Computed values

We ran HSE06 hybrid DFT on a Ge vacancy near the interface of SiO2 on Ge(001) (0.8 Å into the Ge from interface 1, at a site bonded to 2 Ge + 2 O) (remark: one site in one model; a metastable level; a nearby site is lower; a lower state of another sort isn't counted; includes a wider rearrangement of the stack; the carrier is trapped on other atoms nearby; not converged with the cell's size; this method missed its lab check) and found that its vertical charge transition level above the Ge VBM (charge -1 → -2) is 0.90 eV, its E_relax after vertical transition (-1 → -2) is 0.30 eV, its vertical charge transition level above the Ge VBM (charge -2 → -1) is 0.24 eV, its E_relax after vertical transition (-2 → -1) is 0.36 eV and its ΔQ between the relaxed geometries of charge states -1 and -2 is 4.5 amu^½ Å.